orthorhombic Ba$_{2}$BN$_{2}$H in Pnma was studied in r2SCAN meta-GGA, where its average Bader charge of Ba equals 1.49 e, its average Bader charge of B equals 2.06 e, its average Bader charge of N equals -2.15 e and its average Bader charge of H equals -0.73 e.
Within r2SCAN meta-GGA, orthorhombic ScFeCo$_{2}$Sb$_{2}$ in Pmn2$_{1}$ is found to have an average Bader charge of Sc of 1.51 e, an average Bader charge of Fe of 0.51 e, an average Bader charge of Co of -0.64 e and an average Bader charge of Sb of -0.37 e.
Within r2SCAN meta-GGA, monoclinic La$_{2}$UPuN$_{6}$ in P2$_{1}$/c is found to have an average Bader charge of La of 1.98 e, an average Bader charge of U of 2.49 e, an average Bader charge of Pu of 2.20 e and an average Bader charge of N of -1.44 e.
orthorhombic SrY$_{2}$Te$_{4}$ in Pnma was studied in r²SCAN+rVV10, where its average Bader charge of Sr equals 1.51 e, its average Bader charge of Y equals 1.87 e and its average Bader charge of Te equals -1.31 e.